At the SevenNet-0 (machine-learned potential) level, Hf2Zr4Sn2Ge (Amm2) shows an E_form of -0.56 eV per atom.

According to EAM (force field), monoclinic Fe₃CoPt₄Ni₆ (Pm, #6) has an alloy formation enthalpy from the R-3m parent compounds Co₂Pt₂Ni₃ and Fe₂Pt₂Ni₃ of -1.590 meV per atom.